ordered Hf0.25Zr0.75O2 (I-42m), Nb-for-Zr substitution (NbZr), Wyckoff position 4d (0, 0.5, 0.25) | r2SCAN with HSE06 band edges | zero phonon line (hole capture at charge 0): 4.06 eV | relaxation energy (hole capture at charge 0): 0.95 eV | mean phonon energy (hole capture at charge 0): 68 meV | lower bound on the Huang Rhys factor (hole capture at charge 0): 14.1 | classical barrier to nonradiative capture (hole capture at charge 0): 2.53 eV | emission peak if radiative (hole capture at charge 0): 3.11 eV